{"formula": "Hg2I4BrCl", "sg": "P1", "xc": "DFT (LDA)", "remark": "doubtful: it includes the strain energy of another functional's geometry", "alloy formation enthalpy from the P1 parent compounds HgI2Cl and HgI2Br [meV/atom]": 1.068}